DFT results

[AM05] CuLaBaS₃ (space group Pnma), Cu-site Cd (CdCu), 1 in 8 (remark: doubtful: it includes the strain energy of another functional's geometry): ΔE_sub = 0.87 eV
[HSE06] Al₅Co₆Ta (010) (space group Cmmm), 6.1 Å film: magnetic moment = 0.50 μB/atom
[HSE06+D3] ZrSe₂Cl₂ (space group C2/m): a = 6.483 Å, lattice parameter b = 12.19 Å, lattice constant c = 6.972 Å, ρ = 4.154 g cm⁻³, avg. NN distance rNN = 2.457 Å, interaxial angle β in the conventional cell = 111.7 degrees
[WC] Ru₃Zr₂Hf (101̄0) (space group P3̄m1), 3.9 Å film: mean density of states in a window of roughly ±0.2 eV centred on EF = 1.017 states/eV per atom